Computed values

formula  system  functional  remark  length of the breaking Si-F bond in the transition state [Å]  imaginary frequency of the transition state (magnitude, rigid slab) [cm-1]  net charge on the adsorbate at the saddle point (Bader partitioning) [e]  change in forward activation energy on including zero-point energy [eV]
decomposition of surface-bound SiF₄ to surface-bound SiF₃ and F on Si-terminated Mo₃Si(110) bearing an F precoverage of 14.8 per nm²  surface cell area 1.35 nm²  rev-vdW-DF2  the layer has a lower arrangement that the search missed; the barrier may be too high, as the path starts above the reactants' lowest state; the surface itself rearranges; counts from the reactant's rearranged layer; the top may be too high, as its layer is in a higher form than the reactant's; may include a further rebuilding of the surface  2.06  99  -0.40  -0.03
F atom transfer from adsorbed SiFCH₃ to the Si-terminated Mo₅Si₃(110) surface, leaving SiCH₃*  -  rev-vdW-DF2  -  2.62  54  -0.70  -0.02